Computed values

Within r2SCAN, SnIn₂ (I4/mmm) is found to have a per-atom electron population of the occupied Sn(5p) states of 2.3 and an occupied Sn 5p band centre relative to E_F of -3.16 eV.
La2CuZn (P4/mmm) was studied in r2SCAN, where its per-atom electron population of the occupied La(5d) states equals 2.5, its occupied La 5d band centre relative to E_F equals -1.72 eV, its per-atom electron population of the occupied La(4f) states equals 0.2, its occupied La 4f band centre relative to E_F equals -1.17 eV, its per-atom electron population of the occupied Cu(3d) states equals 9.7 and its occupied Cu 3d band centre relative to E_F equals -2.89 eV.
Within r2SCAN, AgPdMg₄La₂ (Amm2) is found to have a per-atom electron population of the occupied Ag(4d) states of 9.8 and an occupied Ag 4d band centre relative to E_F of -5.56 eV.
TbH3 (P-3c1) was studied in r2SCAN, where its per-atom electron population of the occupied Tb(5d) states equals 2.0, its occupied Tb 5d band centre relative to E_F equals -3.73 eV, its per-atom electron population of the occupied H(1s) states equals 1.2 and its occupied H 1s band centre relative to E_F equals -3.97 eV.
ScAg4In (P6/mmm) was studied in r2SCAN, where its per-atom electron population of the occupied In(5p) states equals 2.8 and its occupied In 5p band centre relative to E_F equals -2.64 eV.
Ir₅Mn (Cm) was studied in r2SCAN, where its per-atom electron population of the occupied Mn(3d) states equals 5.6, its occupied Mn 3d band centre relative to E_F equals -3.01 eV, its per-atom electron population of the occupied Ir(5d) states equals 7.9 and its occupied Ir 5d band centre relative to E_F equals -3.93 eV.
GaLa₅Se₈ (I4̄) was studied in r2SCAN+rVV10, where its per-atom electron population of the occupied La(5d) states equals 1.8, its per-atom electron population of the occupied La(4f) states equals 0.2, its normalized first moment of the occupied La 4f projected density of states about the VBM equals -1.74 eV, its per-atom electron population of the occupied Ga(4s) states equals 1.9, its normalized first moment of the occupied Ga 4s projected density of states about the VBM equals -3.46 eV and its per-atom electron population of the occupied Ga(4p) states equals 1.1.
Al₄AuCo₃ (P4/mmm) was studied in r2SCAN, where its per-atom electron population of the occupied Co(3d) states equals 8.0, its occupied Co 3d band centre relative to E_F equals -2.04 eV, its per-atom electron population of the occupied Au(5d) states equals 9.5, its occupied Au 5d band centre relative to E_F equals -6.60 eV, its per-atom electron population of the occupied Al(3p) states equals 2.4 and its occupied Al 3p band centre relative to E_F equals -4.53 eV.
Rh₂Y₃Ge₄ (C2/m) was studied in r2SCAN, where its per-atom electron population of the occupied Y(4d) states equals 2.1, its occupied Y 4d band centre relative to E_F equals -2.65 eV, its per-atom electron population of the occupied Rh(4d) states equals 8.4, its occupied Rh 4d band centre relative to E_F equals -2.98 eV, its per-atom electron population of the occupied Ge(4s) states equals 1.4 and its occupied Ge 4s band centre relative to E_F equals -9.06 eV.
Within r2SCAN, RhZn2Ge (P63/mmc) is found to have a per-atom electron population of the occupied Ge(4p) states of 3.3 and an occupied Ge 4p band centre relative to E_F of -3.90 eV.
AuAg₂GeTe₄ (I4̄2m) was studied in r2SCAN+rVV10, where its per-atom electron population of the occupied Ag(4d) states equals 9.8, its occupied Ag 4d band centre relative to E_F equals -4.27 eV, its per-atom electron population of the occupied Au(5d) states equals 9.7, its occupied Au 5d band centre relative to E_F equals -4.01 eV, its per-atom electron population of the occupied Ge(4s) states equals 1.5 and its occupied Ge 4s band centre relative to E_F equals -9.42 eV.
Within r2SCAN, AlFeCo₂ (Fm3̄m) is found to have a per-atom electron population of the occupied Co(3d) states of 7.9, an occupied Co 3d band centre relative to E_F of -2.04 eV, a per-atom electron population of the occupied Fe(3d) states of 6.6, an occupied Fe 3d band centre relative to E_F of -3.16 eV, a per-atom electron population of the occupied Al(3p) states of 2.7 and an occupied Al 3p band centre relative to E_F of -3.80 eV.